Calculated properties

* monoclinic HfO2 [P21/c], Si on Hf's site next to a vacancy of O: HSE06 hybrid DFT (remark: some electrons of Si_Hf–v_O(-4) may be the host's own; shallow levels aren't counted) lowest stable net charge -4 e